DFT results

| Compound | System | Functional | Remark | log10(k<sub>f</sub>/s⁻¹) at 200 °C | log10(k<sub>f</sub>/s⁻¹) at 300 °C | log10(k<sub>f</sub>/s⁻¹) at 400 °C | Base-10 logarithm of the per-site reverse rate constant in s⁻¹ at 300 °C and unit coverages |
|---|---|---|---|---|---|---|---|
| the reaction HCO* → CH* + O* on Mo(110) precovered with 10.7 O per nm² | 1.12 nm² cell | harmonic transition-state theory on rev-vdW-DF2 | this method missed its lab check on clean surfaces' barriers; the layer has a lower arrangement that the search missed; the barrier may be far too high, as the path may not begin at the reactant's lowest pose | -0.3 | 2.0 | 3.6 | -10.1 |
| reaction N2H4* → 2 NH2* on Ru(0001) precovered with 0.6 cymene per nm² | 1.59 nm² cell, cymene: p-cymene | harmonic transition-state theory on rev-vdW-DF2 | this method missed its lab check on clean surfaces' barriers | 10.5 | 11.0 | 11.3 | -5.4 |